At the rev-vdW-DF2 level, Ti(CH₃)Cl₃ adsorbed on the I-precovered Si-terminated C54-TiSi₂(111) surface (5.9 I/nm²) (1.36 nm² cell) (remark: an adsorbed state may be short-lived; the layer has a lower arrangement that the search missed) shows a Ti-C bond length of the adsorbed species of 2.04 Å, a C-H bond length of the adsorbed species of 1.10 Å and a maximum Ti–Cl bond distance in the adsorbate of 2.20 Å.